We ran ωB97M-V//r²SCAN+rVV10 on the reaction O-H* + SiHCl3 → O-SiCl3* + H2 on amorphous SiO2 with 4.1 OH per nm² (1.45 nm² cell) (remark: r2SCAN+rVV10 missed its lab check on barriers; one patch of a glass that a learned potential made; the slab has a lower form) and found that its reaction barrier from the adsorbed state is 1.40 eV and its ETS − E(separated reactants) is 0.72 eV.